Simulation summary

Crystal	Method	Remark	Result
Fm-3m CaTe(100) on R-3m NaLuS2(10-14)	r2SCAN+rVV10 with HSE06 band edges	-	valence-band offset (film minus the substrate) 1.12 eV; conduction-band offset (film minus the substrate) -0.101 eV
monolayer TiS3 on Cd(0001)	r2SCAN+rVV10 with HSE06 band edges	this method failed a lab check: a barrier's change between two contacts, against spectra	n-type SBH 0.172 eV; p-type SBH 0.944 eV
Fd-3m NdMg2(110) on Pnma Co2Si(001)	r2SCAN+rVV10	-	work of separation per unit area 3.19 J m⁻²; closest atomic contact across the interface 2.47 Å; contact potential difference (CPD) -1.51 eV
tetragonal CsAgO(110)/cubic ZrO₂(111) interface	r2SCAN+rVV10	-	work of separation per unit area 0.370 J m⁻²; closest atomic contact across the interface 3.13 Å; interfacial dipole -1.19 eV
chalcopyrite MgGeAs₂(001) with a monoclinic SrGa₄O₇(100) overlayer	r2SCAN+rVV10 with HSE06 band edges	-	valence-band offset (film minus the substrate) -3.03 eV; conduction-band offset (film minus the substrate) -0.167 eV
monoclinic In₂Ge₂O₇(010) with a rhombohedral BiI₃(0001) overlayer	r2SCAN+rVV10 with HSE06 band edges	-	valence-band offset (film minus the substrate) 0.895 eV; conduction-band offset (film minus the substrate) -0.980 eV
single-layer PdSe₂ in contact with Sn(100)	r2SCAN+rVV10	-	unrelaxed separation energy per unit area 0.586 J m⁻²; monolayer–substrate separation 2.83 Å; work function Φ of the contact 4.24 eV; vacuum level change (sheet-covered minus bare surface) 0.302 eV
trigonal MgI₂(0001) with a hexagonal CaIn₂P₂(0001) overlayer	r2SCAN+rVV10 with HSE06 band edges	-	valence-band offset (film minus the substrate) 2.58 eV; conduction-band offset (film minus the substrate) -0.414 eV
scheelite CaWO₄(101) with a monoclinic ZnWO₄(010) overlayer	r2SCAN+rVV10 with HSE06 band edges	-	valence-band offset (film minus the substrate) -0.500 eV; conduction-band offset (film minus the substrate) -1.73 eV
Al3Nb on amorphous SiO2	r2SCAN meta-GGA	a learned potential made the glass	Φm,eff 3.86 eV; separated-electrode WF 4.22 eV; unrelaxed interfacial separation energy per unit area 0.555 J m⁻²
MgO(001) (rock salt structure) with a Mo(110) overlayer	r2SCAN+rVV10	this method failed a lab check: a work of adhesion's change between two substrates	interface separation energy 0.990 J m⁻²; interfacial work of adhesion (bounded above by 2γ of the metal) 0.986 J m⁻²; contact angle θ 135 deg
trirutile MgTa₂O₆(100) with an orthorhombic Ag₂GeS₃(110) overlayer	r2SCAN+rVV10 with HSE06 band edges	-	valence-band offset (film minus the substrate) 2.77 eV; conduction-band offset (film minus the substrate) -0.0538 eV